monoclinic Ba₂La₄O₃S₅ in Cm | GGA-PBEsol (remark: doubtful: the cell and its end members may not have kept one structure) | enthalpy of mixing ΔH_mix from the Fd-3m end members BaLa₂O₄ and BaLa₂S₄ 20.06 meV/atom